Crystal; Method; Remark; Magnesium interstitial or interstitialcy migration barrier in the [001] direction [eV]
GB diffusion of Mg in the Σ5 (310)[001] symmetric tilt GB of fcc Cu; DFT-PBEsol; "the same calculation in r2SCAN missed its lab check; may depend on the cell's width"; 1.44